{"formula": "CrTaP8", "sg": "#5", "xc": "PBEsol", "E_f [eV atom⁻¹]": -0.36}